We ran r2SCAN+rVV10 on C32H26N2O2S4 (P-1) and found that its gap slope with pressure is -47.6 meV/GPa, its theoretical gap slope with log volume is 0.54 eV, its theoretical least direct gap slope with log volume is 0.54 eV and its hydrostatic bulk modulus is 11.3 GPa.